AsSeCl (P3m1), +1.5% biaxial strain in the (0001) plane
functional: HSE06+D3
calculated E<sub>g</sub>^dir: 1.808 eV
energy difference ΔE with respect to the unstrained lattice: 3.511 meV/atom
mean in-plane normal stress in the tension-positive convention: 1.533 GPa

rhombohedral PbIn<sub>2</sub>CaBr<sub>6</sub> (R3, no. 146), -1.5% axial strain in the [0001] direction
functional: r2SCAN meta-GGA
mean transverse normal strain: 0.458 %

HfZrS3Te (Cm), -0.75% biaxial strain in the (100) plane
functional: vdW-DF2
energy difference ΔE with respect to the unstrained lattice: 1.311 meV/atom
mean in-plane normal stress in the tension-positive convention: -0.909 GPa

tetragonal AgY<sub>2</sub>Cd (P4/mmm, no. 123), +2.4% biaxial (001) strain at constant perpendicular cell length
functional: HISS
electronic density of states near the Fermi level (within about 0.2 eV): 0.526 states/eV per atom
Fermi-surface average of v<sub>F</sub>: 6.070 10⁵ m/s
energy difference ΔE with respect to the unstrained lattice: 13.06 meV/atom
mean in-plane normal stress in the tension-positive convention: 3.334 GPa

ZrIrP (F-43m)
functional: DFT (PBEsol)
bulk modulus B: 185 GPa

hexagonal AgRbTe (P-6m2, no. 187), in the unit cell of CsAgTe
functional: vdW-DF3-opt2
calculated E<sub>g</sub>^dir: 0.288 eV

tetragonal Mo<sub>2</sub>Ta<sub>2</sub>GeSi (P4mm, no. 99)
functional: HSE06 hybrid DFT
formation energy from the elements: -0.31 eV/atom

rhombohedral Sn<sub>4</sub>Cu<sub>2</sub>Ag (R-3m, no. 166)
functional: SevenNet-0 (machine-learned potential)
remark: without LO-TO splitting
top zone-centre optical mode: 165 cm^-1

tetragonal cadmium(II) selenide (P4<sub>2</sub>/mnm, no. 136), +1.2% shear deformation between [110] and [001]
functional: r2SCAN meta-GGA
wavenumber of the lowest-lying optical phonon at the Brillouin zone centre (negative if imaginary): 11.38 cm^-1

orthorhombic CrVNb<sub>4</sub> (Amm2, no. 38)
functional: r2SCAN meta-GGA
average distance from Nb to its 8 nearest neighbors: 2.771 Å

monoclinic HgZnCd<sub>2</sub>Be<sub>2</sub>S<sub>6</sub> (Cm, no. 8), +0.75% shear deformation between [100] and [010]
functional: DFT (PBEsol)
remark: doubtful
static dielectric constant κ: 10.8

CaCuF6 (R-3), +0.8% biaxial strain in the (0001) plane
functional: DFT (PBEsol)
net magnetization: 0.12 Bohr magnetons per atom